CSiO$_{4}$ [P$\bar{6}$m2] / r²SCAN+D3(BJ) / formation energy -1.8 eV per atom
In2PAs [R3m] / PBEsol (remark: doubtful: it includes the strain energy of another functional's geometry) / formation energy -0.2 eV per atom
GaZn$_{2}$Hf [P4/mmm] / PET-OMat-S (machine-learned potential) / formation energy -0.3 eV per atom
InAlO3 [R32] / PBE / formation energy -2.1 eV per atom
In$_{3}$Ni$_{4}$Si$_{3}$ [Pm] / PBEsol / formation energy -0.3 eV per atom
AlSb [Cm], input geometry with Cm symmetry / PET-MAD-S 1.6 (machine-learned potential) / formation energy 0.1 eV per atom; vs expt.: AlSb (cubic, F-43m): formation enthalpy -50.2 kJ/mol (298 K)
TaBiBa$_{2}$O$_{6}$ [P2$_{1}$/c] / PBE (remark: doubtful: it includes the strain energy of another functional's geometry) / formation energy -2.4 eV per atom
Y$_{2}$S$_{2}$Se [P$\bar{3}$m1] / PBE+D3(BJ) / formation energy -1.7 eV per atom
FeMn$_{2}$Rb$_{2}$O$_{4}$ [C2/c] / PBE+U / formation energy -1.7 eV per atom
AgCo [P$\bar{6}$m2] / revPBE / formation energy 0.4 eV per atom
Pt$_{3}$Ir$_{3}$Hf$_{2}$B$_{2}$ [P4mm] / r2SCAN / formation energy -0.7 eV per atom
Zr$_{2}$HfGeO$_{8}$ [Pmm2] / SevenNet-0 (machine-learned potential) / formation energy -2.8 eV per atom